1. Sc6RuP2 (No. 189), (10-10) surface plane, t_film = 18.5 Å: MACE-MPA-0 (machine-learned potential) surface energy σ 1.05 J/m²
2. Mg4Pd3 (No. 148): HSE (remark: doubtful) average DOS within approximately ±0.4 eV of the Fermi level 0.330 states/eV per atom
3. BiInO3 (No. 62), (001) surface plane, t_film = 11.2 Å: HSE ionisation energy 5.68 eV
4. NbPd2 (No. 71), point defect In(Pd), on 1 of 18 sublattice sites: r2SCAN+rVV10 average DOS within approximately ±0.4 eV of the Fermi level 0.565 states/eV per atom
5. MgLa2Y (No. 119), (100) surface plane, t_film = 12.3 Å: HISS average DOS within approximately ±0.2 eV of the Fermi level 1.059 states/eV per atom
6. ZrAuIn (P63/mmc), (11-20) surface, 4.8 Å film: HSE electron work function 4.30 eV
7. TiTaMo4 (No. 65): EAM (force field) volume per atom 16.2 A^3/atom
8. Co5Pt2 (No. 12), (001) surface plane, t_film = 17.1 Å: N12 electron work function 4.30 eV
9. Ba2Sc2O5 (P4/mmm), Ti substituting for Sc, 1 in 8: HSE (remark: doubtful) net μ_spin per cell 0.500 Bohr magnetons, largest atomic spin magnetic moment 0.079 Bohr magnetons
10. Pd7Pb8 (No. 10): PET-MAD-S 1.6 (machine-learned potential) G_VRH 23.42 GPa, Hill-averaged Young's modulus 63.73 GPa, highest phonon frequency at q = 0 for the cell used in the calculation 169.1 cm⁻¹, VRH Poisson's ratio 0.361, polycrystalline longitudinal elastic wave velocity vl 2.993 km/s, vt (polycrystal) 1.398 km/s
11. YPdZnGe2 (No. 119): HSE03 average DOS within approximately ±0.4 eV of the Fermi level 0.189 states/eV per atom
12. KCrO2 (C2/m), Pt substituting for Cr, 1 in 8: LAK largest atomic spin magnetic moment 2.862 Bohr magnetons